Hf$_2$MoN$_6$Nb$_3$ [Amm2], -3% biaxial strain in the (001) plane, other dimensions held by MACE-MPA-0 (machine-learned potential) => energy relative to the unstrained cell 39.15 meV/atom, mean in-plane stress, positive in tension -20.88 GPa
RhV [Cmmm], -3% biaxial strain in the (001) plane by DFT-LDA => density of states within about 0.2 eV of the Fermi level 0.803 states/eV per atom, mean Fermi velocity 2.552 10⁵ m/s
BiInSc [P4/nmm] by MACE-MPA-0 (machine-learned potential) => lowest optical phonon at the zone centre (negative if imaginary) 42.73 cm⁻¹
CrMnNi$_6$ [P4/mmm] by PBEsol+SOC => density of states within about 0.2 eV of the Fermi level 1.073 states/eV per atom, largest spin moment on one atom 3.212 μB, largest orbital moment on one atom, in size 0.020 μB
Rb2KNbO4 [I-42m] by r²SCAN => bulk modulus 33 GPa
CdO [Fm-3m], +0.8% biaxial strain in the (001) plane by GGA-PBEsol => density of states within about 0.2 eV of the Fermi level 0.213 states/eV per atom, mean Fermi velocity 2.319 10⁵ m/s, energy relative to the unstrained cell 0.990 meV/atom, mean in-plane stress, positive in tension 1.577 GPa
GaHf$_6$InN [P3m1] by PET-OMat-S (machine-learned potential) => elastic constant C44 53.54 GPa, Poisson's ratio (Hill average) 0.301, longitudinal speed of sound in a polycrystal 3.984 km/s, transverse speed of sound in a polycrystal 2.124 km/s, elastic Debye temperature 265.0 K
Lu$_3$O$_6$Sc [R-3] by HSE => calculated smallest direct gap 5.919 eV
PdS$_6$Ta$_2$ [C2/m], +1.5% biaxial strain in the (001) plane by r2SCAN+D3(BJ) => longest distance from Ta to its first shell of neighbours 2.596 Å, strain normal to the (001) plane -0.372 %
Co$_4$Ta$_5$W [P4/mmm], on the lattice of Ta5WMo4 by GGA-PBEsol => bulk modulus 139 GPa
Br$_6$Tl$_2$W [Fm-3m] by HSE => formation energy -0.66 eV per atom
Mg$_2$MnSe$_3$ [Imm2] by PET-OMat-S (machine-learned potential) => volume 26.5 Å³ per atom